| Compound | Symmetry | Case | Theory | Theoretical smallest direct gap [eV] |
|---|---|---|---|---|
| YLa₃S₆ | P3m1 | -1.5% biaxial strain in the (11-20) plane, other dimensions held | hybrid DFT (HSE06) | 3.012 |